First-principles data

HfTaNiSi<sub>2</sub> (C2/m, #12) by r2SCAN -> real permittivity ε′ at 633 nm 5.6, ε<sub>2</sub> at 633 nm 20
LaYNb (P4/nmm) by r2SCAN -> real permittivity ε′ at 633 nm -5.0, ε<sub>2</sub> at 633 nm 22
Y4Pd3Al16 (P4/mmm) by r2SCAN -> real permittivity ε′ at 633 nm 4.0, ε<sub>2</sub> at 633 nm 27
RhPd<sub>3</sub>Cu<sub>2</sub> (P4/mmm, #123) by r2SCAN -> real permittivity ε′ at 633 nm -14, ε<sub>2</sub> at 633 nm 20
SrLa<sub>2</sub>Zn<sub>2</sub>Ga<sub>2</sub> (R-3m, #166) by r2SCAN -> real permittivity ε′ at 633 nm 3.9, ε<sub>2</sub> at 633 nm 39
SrAu4Zn (C2/m) by r2SCAN -> real permittivity ε′ at 633 nm -14, ε<sub>2</sub> at 633 nm 14
Y<sub>6</sub>SbTe<sub>3</sub>S<sub>2</sub> (C2/m, #12) by r²SCAN+rVV10 -> real permittivity ε′ at 633 nm -0.21, ε<sub>2</sub> at 633 nm 7.1
Y<sub>3</sub>Sn<sub>7</sub> (Cmmm, #65) by r2SCAN -> real permittivity ε′ at 633 nm -8.7, ε<sub>2</sub> at 633 nm 25
YbAuSi (Imm2, #44) by r2SCAN -> real permittivity ε′ at 633 nm 3.7, ε<sub>2</sub> at 633 nm 15
ScMg<sub>2</sub>Ni (Cmcm, #63) by r2SCAN -> real permittivity ε′ at 633 nm -4.9, ε<sub>2</sub> at 633 nm 18
HoNiGa (Pnma, #62) by r2SCAN -> real permittivity ε′ at 633 nm -2.4, ε<sub>2</sub> at 633 nm 19
Au<sub>2</sub>Al<sub>2</sub>Bi (I4/mmm, #139) by r2SCAN -> real permittivity ε′ at 633 nm -20, ε<sub>2</sub> at 633 nm 22
ordered Mg<sub>1.5</sub>Zn<sub>3.5</sub>Ga (R-3m, #166) by r2SCAN -> real permittivity ε′ at 633 nm -27, ε<sub>2</sub> at 633 nm 30
La<sub>2</sub>Rh<sub>4</sub>CuP<sub>3</sub> (P-4m2, #115) by r2SCAN -> real permittivity ε′ at 633 nm 0.86, ε<sub>2</sub> at 633 nm 20
Sr<sub>2</sub>CaAgN (P4/mmm, #123) by r²SCAN+rVV10 -> real permittivity ε′ at 633 nm 2.7, ε<sub>2</sub> at 633 nm 3.8
MnAl (I4<sub>1</sub>/amd, #141) by r2SCAN -> real permittivity ε′ at 633 nm -3.0, ε<sub>2</sub> at 633 nm 18
ZrRh<sub>4</sub>Al<sub>3</sub> (R-3m, #166) by r2SCAN -> real permittivity ε′ at 633 nm 5.4, ε<sub>2</sub> at 633 nm 19
SnGe<sub>2</sub>Te<sub>3</sub> (Immm, #71) by r²SCAN+rVV10 -> real permittivity ε′ at 633 nm -31, ε<sub>2</sub> at 633 nm 38
La<sub>5</sub>CuZn<sub>4</sub> (P4/mmm, #123) by r2SCAN -> real permittivity ε′ at 633 nm -3.4, ε<sub>2</sub> at 633 nm 20
V<sub>6</sub>MoGe (Cmmm, #65) by r2SCAN -> real permittivity ε′ at 633 nm 3.6, ε<sub>2</sub> at 633 nm 26
BaSrPd4Sn2 (P-6m2) by r2SCAN -> real permittivity ε′ at 633 nm -3.1, ε<sub>2</sub> at 633 nm 7.1
Hf<sub>2</sub>ZrRu<sub>5</sub>B<sub>2</sub> (P4/mbm, #127) by r2SCAN -> real permittivity ε′ at 633 nm 17, ε<sub>2</sub> at 633 nm 19
Au2Se (P4/nmm) by r²SCAN+rVV10 -> real permittivity ε′ at 633 nm 10, ε<sub>2</sub> at 633 nm 6.7
CaPt<sub>2</sub>Zn (R-3m, #166) by r2SCAN -> real permittivity ε′ at 633 nm -0.54, ε<sub>2</sub> at 633 nm 17